Simulation summary

amorphous In-Zn oxide (In:Zn = 2:1), In atom (bonded to 6 O; 3.48 Å from the defect) at an O vacancy holding one H (charge +1; as H on metal; the missing O was bonded to 4 In; nearest metals In at 2.1 Å, In at 2.2 Å, In at 2.6 Å, In at 3.0 Å and In at 3.5 Å) by DFT-r2SCAN (remark: such values missed their lab check, which had only other elements; a learned potential made the glass; the sign means little, as η is near 1) => C_Q (e²qQ/h) of ¹¹⁵In 185 MHz, electric field gradient asymmetry parameter 0.92
non-crystalline In-Ga oxide of metal composition In:Ga = 3:1, In atom (bonded to 5 O; 3.95 Å from the defect) at an O vacancy (charge 0; the missing O was bonded to 3 In; nearest metals In at 1.7 Å, In at 2.0 Å, In at 2.1 Å, In at 3.7 Å and In at 3.7 Å) by DFT-r2SCAN (remark: such values missed their lab check, which had only other elements; a learned potential made the glass; the structure isn't a minimum in HSE06; it may ionize in a larger cell) => C_Q (e²qQ/h) of ¹¹⁵In 180 MHz, electric field gradient asymmetry parameter 0.82
In-Ga-Zn oxide (amorphous, 5:1:3 metal atomic ratio), In atom (bonded to 5 O and 1 H; to 6 O without the defect; 2.30 Å from the defect) at an O vacancy holding one H (charge +1; as H on metal; the missing O was bonded to 2 In, 1 Ga and 1 Zn; nearest metals Ga at 2.0 Å, In at 2.3 Å, In at 2.5 Å, Zn at 2.5 Å and In at 3.4 Å) by LAK on r2SCAN geometries (remark: such values missed their lab check, which had only other elements; a learned potential made the glass; the sign means little, as η is near 1) => C_Q (e²qQ/h) of ¹¹⁵In -201 MHz
non-crystalline In-Ga oxide of metal composition In:Ga = 1:1, In atom (bonded to 5 O; 3.75 Å from the defect) at an O vacancy holding one H (charge +1; as H on metal; the missing O was bonded to 2 In and 2 Ga; nearest metals In at 2.2 Å, Ga at 2.4 Å, Ga at 2.4 Å, In at 2.8 Å and Ga at 3.4 Å) by LAK on r2SCAN geometries (remark: such values missed their lab check, which had only other elements; a learned potential made the glass; the sign means little, as η is near 1) => C_Q (e²qQ/h) of ¹¹⁵In -269 MHz
In-Ga-Zn oxide (amorphous, 4:2:3 metal atomic ratio), In atom (bonded to 5 O at 2.05 to 2.25 Å) (the higher in coupling of 2 such), non-defective cell, melt-quench realization 6 by DFT-r2SCAN (remark: such values missed their lab check, which had only other elements; a learned potential made the glass) => C_Q (e²qQ/h) of ¹¹⁵In 206 MHz, electric field gradient asymmetry parameter 0.88
non-crystalline In-Zn oxide of metal composition In:Zn = 1:1, In atom (bonded to 5 O; to 6 O without the defect; 2.46 Å from the defect) at an O vacancy holding one H (charge -1; as H on metal; the missing O was bonded to 3 In and 1 Zn; nearest metals In at 1.7 Å, In at 2.3 Å, In at 2.5 Å, In at 2.5 Å and Zn at 3.5 Å) by DFT-r2SCAN (remark: such values missed their lab check, which had only other elements; a learned potential made the glass; it may ionize in a larger cell; metals trap two of the electrons, and in HSE06 such forms are almost never as stable as charge +1) => C_Q (e²qQ/h) of ¹¹⁵In -163 MHz, electric field gradient asymmetry parameter 0.54
In-Ga-Zn oxide (amorphous, 1:2:1 metal atomic ratio), In atom (bonded to 5 O; to 6 O without the defect; 3.41 Å from the defect) at an O vacancy (charge +2; the missing O was bonded to 2 In and 1 Ga; nearest metals Ga at 2.0 Å, In at 2.0 Å, In at 2.9 Å, In at 3.4 Å and Ga at 3.5 Å) by HSE06 on r2SCAN geometries (remark: such values missed their lab check, which had only other elements; a learned potential made the glass; includes a lasting rearrangement of the glass) => C_Q (e²qQ/h) of ¹¹⁵In -290 MHz
In-Ga-Zn oxide (amorphous, 10:1:1 metal atomic ratio), In atom (bonded to 5 O at 2.11 to 2.23 Å), non-defective cell, melt-quench realization 1 by r2SCAN with semicore states (remark: such values missed their lab check, which had only other elements; a learned potential made the glass) => C_Q (e²qQ/h) of ¹¹⁵In 203 MHz
amorphous In-Ga-Zn oxide (In:Ga:Zn = 4:1:1), In atom (bonded to 5 O; 2.72 Å from the defect) at interstitial H (charge -1; as a hydroxyl; nearest metals In at 2.5 Å, Zn at 2.6 Å, In at 2.7 Å, In at 2.7 Å and In at 3.0 Å) by LAK on r2SCAN geometries (remark: such values missed their lab check, which had only other elements; a learned potential made the glass; it may ionize in a larger cell; metals trap two of the electrons, and in HSE06 such forms are almost never as stable as charge +1) => C_Q (e²qQ/h) of ¹¹⁵In -334 MHz
amorphous In2O3, In atom (bonded to 6 O; 2.90 Å from the defect) (the higher in coupling of 2 such) at interstitial H (charge -1; as a hydroxyl; nearest metals In at 2.9 Å, In at 2.9 Å, In at 2.9 Å, In at 3.0 Å and In at 3.0 Å) by DFT-r2SCAN (remark: such values missed their lab check, which had only other elements; a learned potential made the glass; it may ionize in a larger cell; metals trap two of the electrons, and in HSE06 such forms are almost never as stable as charge +1; includes a lasting rearrangement of the glass; the sign means little, as η is near 1) => C_Q (e²qQ/h) of ¹¹⁵In 221 MHz, electric field gradient asymmetry parameter 0.91
amorphous In-Ga-Zn oxide (In:Ga:Zn = 2:1:2), In atom (bonded to 4 O; 3.50 Å from the defect) at interstitial H (charge +1; as a hydroxyl; nearest metals Zn at 2.4 Å, Zn at 2.5 Å, In at 2.8 Å, Ga at 3.0 Å and In at 3.1 Å) by HSE06 on r2SCAN geometries (remark: such values missed their lab check, which had only other elements; a learned potential made the glass) => C_Q (e²qQ/h) of ¹¹⁵In -192 MHz
melt-quenched amorphous InGaZnO4 (quench rate 3 K/ps), In atom (with a share of the trapped electrons; neighbours O at 2.13, 2.15 and 2.16 Å; nearest metal Ga at 2.60 Å; 2.11 Å from the defect) at an O vacancy holding one H (charge -1; as H on metal; the missing O was bonded to 1 Ga and 3 Zn; nearest metals Zn at 2.0 Å, Ga at 2.0 Å, In at 2.1 Å, Zn at 2.8 Å and Ga at 2.9 Å) by LAK on r2SCAN geometries (remark: such values missed their lab check, which had only other elements; a learned potential made the glass; metals trap two of the electrons, and in HSE06 such forms are almost never as stable as charge +1) => C_Q (e²qQ/h) of ¹¹⁵In -349 MHz, electric field gradient asymmetry parameter 0.77
amorphous In-Ga-Zn oxide (In:Ga:Zn = 2:1:1), In atom (bonded to 5 O at 2.05 to 2.26 Å), defect-free, quenched sample 6 by HSE06 on r2SCAN geometries (remark: such values missed their lab check, which had only other elements; a learned potential made the glass) => C_Q (e²qQ/h) of ¹¹⁵In -156 MHz
amorphous In-Ga-Zn oxide (In:Ga:Zn = 5:1:6), In atom (bonded to 5 O at 2.03 to 2.20 Å), defect-free, quenched sample 3 by DFT-r2SCAN (remark: such values missed their lab check, which had only other elements; a learned potential made the glass; the sign means little, as η is near 1) => C_Q (e²qQ/h) of ¹¹⁵In 189 MHz, electric field gradient asymmetry parameter 0.90
amorphous In-Ga-Zn oxide (In:Ga:Zn = 2:2:1), In atom (bonded to 5 O at 2.02 to 2.46 Å), defect-free, quenched sample 5 by DFT-r2SCAN (remark: such values missed their lab check, which had only other elements; a learned potential made the glass; the sign means little, as η is near 1) => C_Q (e²qQ/h) of ¹¹⁵In -214 MHz, electric field gradient asymmetry parameter 0.91
In-Ga-Zn oxide (amorphous, 3:1:2 metal atomic ratio), In atom (bonded to 6 O; 3.89 Å from the defect) at interstitial H (charge -1; as H on metal; nearest metals In at 1.8 Å, In at 2.0 Å, In at 2.8 Å, In at 3.0 Å and In at 3.4 Å) by HSE06 on r2SCAN geometries (remark: such values missed their lab check, which had only other elements; a learned potential made the glass; usually not the lowest form at this charge; includes a lasting rearrangement of the glass) => C_Q (e²qQ/h) of ¹¹⁵In 192 MHz
In-Ga-Zn oxide (amorphous, 1:1:2 metal atomic ratio), In atom (bonded to 6 O at 2.10 to 2.39 Å), non-defective cell, melt-quench realization 1 by DFT-r2SCAN (remark: such values missed their lab check, which had only other elements; a learned potential made the glass) => C_Q (e²qQ/h) of ¹¹⁵In -106 MHz, electric field gradient asymmetry parameter 0.20
In-Ga-Zn oxide (amorphous, 3:2:1 metal atomic ratio), In atom (bonded to 5 O; to 6 O without the defect; 2.33 Å from the defect) at an O vacancy (charge 0; the missing O was bonded to 3 In and 1 Ga; nearest metals In at 1.4 Å, Ga at 2.1 Å, In at 2.3 Å, In at 2.6 Å and Zn at 3.3 Å) by HSE06 on r2SCAN geometries (remark: such values missed their lab check, which had only other elements; a learned potential made the glass; it may ionize in a larger cell) => C_Q (e²qQ/h) of ¹¹⁵In 213 MHz
In-Ga-Zn oxide (amorphous, 1:3:2 metal atomic ratio), In atom (with a share of the trapped electrons; neighbours O at 2.12, 2.15, 2.20 and 2.25 Å; nearest metal Ga at 2.64 Å; 2.21 Å from the defect) at an O vacancy (charge 0; the missing O was bonded to 3 In and 1 Ga; nearest metals Ga at 1.7 Å, In at 2.2 Å, In at 2.5 Å, In at 2.6 Å and Zn at 3.1 Å) by HSE06 on r2SCAN geometries (remark: such values missed their lab check, which had only other elements; a learned potential made the glass) => C_Q (e²qQ/h) of ¹¹⁵In 245 MHz, electric field gradient asymmetry parameter 0.10
amorphous In-Ga oxide (In:Ga = 1:2), In atom (bonded to 5 O; 2.67 Å from the defect) at an O vacancy holding one H (charge -1; as H on metal; the missing O was bonded to 2 In and 2 Ga; nearest metals Ga at 1.9 Å, Ga at 2.4 Å, In at 2.5 Å, In at 2.6 Å and In at 2.7 Å) by LAK on r2SCAN geometries (remark: such values missed their lab check, which had only other elements; a learned potential made the glass; metals trap two of the electrons, and in HSE06 such forms are almost never as stable as charge +1) => C_Q (e²qQ/h) of ¹¹⁵In 468 MHz
In-Ga-Zn oxide (amorphous, 1:1:4 metal atomic ratio), In atom (bonded to 5 O at 2.04 to 2.19 Å), non-defective cell, melt-quench realization 3 by HSE06 on r2SCAN geometries (remark: such values missed their lab check, which had only other elements; a learned potential made the glass) => C_Q (e²qQ/h) of ¹¹⁵In 270 MHz
non-crystalline In-Zn oxide of metal composition In:Zn = 1:2, In atom (bonded to 5 O; 3.99 Å from the defect) at an O vacancy holding two H (charge 0; as two H on metals; the missing O was bonded to 4 In; nearest metals In at 2.3 Å, In at 2.6 Å, In at 2.6 Å, In at 2.8 Å and Zn at 3.0 Å) by HSE06 on r2SCAN geometries (remark: such values missed their lab check, which had only other elements; a learned potential made the glass) => C_Q (e²qQ/h) of ¹¹⁵In 239 MHz